DFT results

r2SCAN+rVV10 predicts that the (001) surface plane of LuOBr (space group P4/nmm) (Br-terminated, with Lu beneath) has an outward displacement of the outermost Br atoms relative to the slab centre of 0.02 Å.
r2SCAN+rVV10 predicts that the (1-10) surface plane of La(H2PO2)3·H2O (space group P-1) (H-terminated, with H2O, PO, 2 H, O, PO, H, LaP and 2 O beneath) has an outward displacement of the outermost H atoms relative to the slab centre of 0.10 Å.
r²SCAN predicts that the (10-10) surface plane of SnRhEr (space group P-62m) (terminated by a half-occupied layer of SnRhEr, with Sn beneath) has an outward displacement of the outermost Rh atoms relative to the slab centre of -0.26 Å, an outward displacement of the outermost Er atoms relative to the slab centre of -0.38 Å and an outward displacement of the outermost Sn atoms relative to the slab centre of 0.07 Å.
r²SCAN gives the (010) surface plane of Al3Pt5 (space group Pbam) (Pt-terminated, with Al beneath) an outward displacement of the outermost Pt atoms relative to the slab centre of -0.21 Å.